First-principles data

PBEsol+D3(BJ) gives Sn5Pb4Si (R3m) a D(E) averaged from about 0.2 eV below to about 0.2 eV above EF of 0.194 states/eV per atom.